First-principles data

[r²SCAN+rVV10] H2O adsorbed on bare Ti(0001), coverage 0.84 per nm², reacted: split into O (on Ti) and 2 × H (on Ti), 2 O-H bonds opened (remark: this method missed its lab check; the slab's magnetism is unchecked; the slab's magnetism is probably much exaggerated; other products may be lower): adsorption energy of the reacted state relative to the gas-phase molecule (negative if exothermic) = -5.94 eV
[r²SCAN+rVV10] Si(001)(2×1)-H, band of the Ge-H stretch of GeH bonded to three Si (one mode per cell) at the reacting site before the step BH3(g) + H* → BH2* + H2(g) (at a surface Ge atom next to Si), in-plane cell area of 2.4 nm²: mean bond distance of the stretching bonds = 1.539 Å, longitudinal interatomic force constant (Cartesian IFC) of the bond = 15.1 eV/Å²
[r²SCAN+rVV10] OH-terminated α-cristobalite SiO2(101) with 4.9 single Si-OH groups per nm², gain peak (mostly the O-H stretch of hydrogen-bonded OH bonded to Si; the lower in wavenumber of 2 such) in the infrared difference spectrum (after less before, reacting groups only, field normal to the surface, 20 cm-1 line width) of the step O-SiH2I* + H2O → O-SiH2(OH)* + HI (earlier: SiH2I2 binds at O-H and loses I as HI), in-plane cell area of 1.6 nm² (remark: not checked against measurements; the product may have lower forms): increase in IIR per cell, reported as one line of the same peak amplitude = 160 km/mol
[r²SCAN+rVV10] wurtzite Al0.67Sc0.33N with Be on 18.8% of the cation sites and compensating vacancies on 6.25% of the N sites, zero stress, one Al23Sc16Be9N45 special quasirandom structure (SQS), single-domain (remark: this method missed its lab check): d33 = 30.4 pm/V, d31 = -10.7 pm/V, d15 = -0.8 pm/V, piezoelectric strain coefficient d33,f of a laterally clamped film, along c = 15.79 pm/V
[harmonic transition-state theory on rev-vdW-DF2] bond scission of adsorbed CH3NH that gives CH3N* and H* on ruthenium (10-11) (remark: this method missed its lab check on barriers): lg(k_fwd/s⁻¹) at 200 °C = 7.8, lg(k_fwd/s⁻¹) at 300 °C = 8.8, lg(k_fwd/s⁻¹) at 400 °C = 9.6, log10 of the reverse rate constant in s⁻¹ at 300 °C, per site at unit coverages = 0.5
[r²SCAN-D4//ωB97X-D3(BJ)] the gas-phase dissociative ionization e⁻ + (CH2SiH3)2 → SiH3CHCH2SiH3 + H⁺ + 2 e⁻, parent molecule: 1,4-disilabutane (remark: not checked against measurements): minimum energy thermochemically required for the reaction at 0 K = 17.40 eV
[r²SCAN + a Boltzmann size-effect model] B19 WIr, (100)-oriented single crystal, current in the (100) plane at 90° to [010], completely diffuse boundary scattering at the surfaces (remark: not checked against measurements; its bulk resistivity comes from a calculation that missed its lab check): line resistivity at 295 K (5 nm CD, aspect ratio 1) = 30.3 μΩ cm, line resistivity at 295 K (10 nm CD, aspect ratio 1) = 20.5 μΩ cm, line resistivity at 295 K (20 nm CD, aspect ratio 1) = 15.7 μΩ cm
[PW6B95-D3(BJ)//ωB97X-D3(BJ)] gas-phase ligand exchange SiH3N(CH3)2 + SiH3N(CH3)2 → SiH2(N(CH3)2)2 + SiH4 (remark: not checked against measurements): reaction enthalpy ΔHr (298 K) = -26.4 kJ mol⁻¹
[r²SCAN ΔSCF on r²SCAN+rVV10 geometries] bare NiSi(010), in the setting Pnma, whose b is the shortest axis, O atom (bonded to H and O) of intact adsorbed H2O2, coverage 0.89 per nm² (remark: not checked against measurements; the thin slab distorts; the surface is metastable, as it has a lower form; at best metastable, as a reacted form is lower): shift in oxygen 1s binding energy from that of oxygen bonded to hydrogen and oxygen in H2O2 vapour, once the work function of the surface without the adsorbate is added = -4.40 eV, initial-state part of the O 1s shift (relative to O bonded to H and O in gaseous H2O2, after adding the adsorbate-free surface's work function) = 1.25 eV, final-state (screening) part of the O 1s shift (relative to O bonded to H and O in gaseous H2O2, after adding the adsorbate-free surface's work function) = -5.65 eV
[LDA] TiO2:Al (rutile, 2 Al_Ti + 1 V_O in 16 f.u.), lowest-energy configuration found, (101) film epitaxially strained to SnO2, space group P1, ideal rutile axes, single domain at 0 K and constant strain (remark: the same calculation in r2SCAN+rVV10 missed its lab check; the rutile cell can't hold a distortion that may lower it; for one orientation of the dopants; undoped rutile TiO2 comes out much too soft): minimum principal static relative permittivity = 31.3, intermediate principal component of the diagonalized static dielectric tensor = 81.1, largest eigenvalue of the static dielectric tensor = 209
[r²SCAN] non-crystalline InGaZnO4, O atom (bonded to 1 Ga and 3 Zn; 3.65 Å from the defect) at interstitial H (charge -1; as a hydroxyl; nearest metals Ga at 2.6 Å, Zn at 2.6 Å, Zn at 2.7 Å, In at 3.0 Å and Ga at 3.2 Å) (remark: not checked against measurements; a learned potential made the glass; it may ionize in a larger cell; metals trap two of the electrons, and in HSE06 such forms are almost never as stable as charge +1; includes a lasting rearrangement of the glass; without the cell's charged background, about 0.2 eV higher per unit of positive charge; with the core hole its sign may differ): initial-state ΔBE(O 1s) vs. the O mean in the defect-free film = 0.29 eV, initial-state contribution to the O 1s binding energy shift, referenced to the same atom with no defect present = 0.03 eV
[ωB97M-V//ωB97X-D3(BJ)] gas-phase dissociation HiPr-amd⁺ → CH3CHNHC(CH3)NCH(CH3)2 + CH3⁺, parent molecule: N,N'-diisopropylacetamidine (remark: not checked against measurements): 0 K dissociation energy = 5.61 eV
[HSE06 on r²SCAN+rVV10 geometries] slab model of the monoclinic ZrO2 (100) surface (P21/c, free-standing, 6 cation layers), εxx = εyy = -3%, clean slab (remark: not checked against measurements; the k-mesh can miss a band edge): ionisation energy (mean of both faces) = 8.26 eV, mean of the top- and bottom-surface EAs = 2.93 eV, calculated VBM–CBM gap (counting any surface states) = 5.34 eV
[LDA] V-doped t-Hf0.5Zr0.5O2 (P42/nmc) with 12.5% of cation sites substituted and 3.12% of cation sites vacant for charge compensation, fully relaxed Zr14Hf13V4O64 supercell, one special quasi-random structure (remark: not checked against measurements; the tetragonal cell is distorted, and is tetragonal only on average): calculated VBM–CBM gap (counting any defect levels) = 2.03 eV
[PBEsol] cation–anion co-doped tetragonal Hf0.5Zr0.5O2 (P42/nmc) with Al on 12.5% of cation sites and F on 6.25% of anion sites, fully relaxed Hf14Zr14Al4O60F4 supercell, one special quasi-random structure (remark: not checked against measurements; the tetragonal cell is distorted, and is tetragonal only on average): minimum pseudocubic lattice parameter = 5.021 Å, intermediate pseudocubic lattice parameter = 5.032 Å, length of the longest pseudocubic cell edge = 5.214 Å
[HSE06 ΔSCF] nitrided SiO2 on 4H-SiC(11-20), C atom (bonded to 1 H at 1.10 Å and 3 Si at 1.87 Å; 0.7 Å into the 4H-SiC from the interface) in a stack (remark: atoms' shifts narrowly missed their lab check; one small model of the interface): core-level shift (CLS) of C 1s from its mean binding energy at interior sites of the 4H-SiC = 0.44 eV
[optB86b-vdW] bilayer of H-MoSTe (Te-Mo-S from the bottom) on WSe2 in AbA AcA stacking, stacking listed bottom to top, anions in uppercase, layers strained to a common in-plane lattice constant (remark: not checked against measurements): out-of-plane potential difference (top minus bottom, in vacuum) = -1406.0 mV
[PBE0-D3(BJ)//ωB97X-D3(BJ)] gaseous Hf(SiH3)Cl3, name: trichloro(silyl)hafnium (remark: not checked against measurements): IP_vert = 9.61 eV, adiabatic IE = 8.88 eV, EA_v = 1.03 eV, adiabatic electron affinity Eea = 1.34 eV, VDE of the anion = 2.00 eV
[ωB97M-V//r²SCAN+rVV10] amorphous Al2O3 bearing 7.2 OH per nm², with adsorbed Si2H6, molecular adsorbate, areal density 0.90 nm⁻² (remark: not checked against measurements; one small patch, and a learned potential made the glass; the surface is metastable, as it has a lower form): E_slab+ads − E_slab − E_ads,free = -0.69 eV
[rev-vdW-DF2] Cr adatom on free-standing monolayer h-BN (remark: the electrons may not be bound; such values missed their lab check): transition level ε(0/-) measured from the VBM = 4.50 eV, ε(0/-1) − E_vac = -1.47 eV
[r²SCAN with HSE06 band edges] ZnO, Co_{Zn} center (remark: a further charge may be stable; this method missed its lab check): highest stable defect charge state = 1 e, lowest thermodynamically stable charge state = 0.00 e
[PBEsol on rescaled r²SCAN geometries] Rh (space group #225), freestanding 3.08-nm-thick (111)-oriented thin film, 14 monolayers (remark: not checked against measurements): energy per atom relative to the bulk crystal at 0 K = 0.133 eV atom⁻¹, excess energy normalized by the nominal surface area at 0 K = 2.41 J/m2
[LC-ωPBE-D3(BJ)/SMD//B3LYP-D4] reaction of the HF2⁻ anion with Si(OH)3–OSi(OH)3 (model compound for SiO2) that cleaves the Si–O linkage in water, plus 3 explicit H2O, etchant conc. 1 M, proceeding associatively (remark: this method missed its lab check; the change with temperature is unreliable): log10 of the pseudo-first-order Eyring rate constant per bond in s⁻¹ at 80 °C and 1 mol/L etchant = 4.3
[transition-state theory on HSE06-D3(BJ)//r²SCAN+rVV10] H-covered Si(001)-2×1, reaction GeH4(g) + H* → GeH3* + H2(g) (exchange with a surface group; the molecule's Ge atom gives one of its own H atoms to the leaving group, and takes the surface's) at a surface Ge atom next to Ge, 2.36 nm² cell (remark: not checked against measurements; a lower path may exist): decadic logarithm of the rate per available site in 1/s, from the gas phase over the barrier, at 1 Torr and 400 °C = -9.0, decadic logarithm of the rate per available site in 1/s, from the gas phase over the barrier, at 1 Torr and 600 °C = -5.7, decadic logarithm of the rate per available site in 1/s, from the gas phase over the barrier, at 1 Torr and 800 °C = -3.6, decadic logarithm of the rate per available site in 1/s, from the gas phase over the barrier, at 1 Torr and 1000 °C = -2.1, log10 k (s⁻¹) for barrier crossing from the adsorbed state, 400 °C = -1.9, log10 k (s⁻¹) for barrier crossing from the adsorbed state, 600 °C = 1.7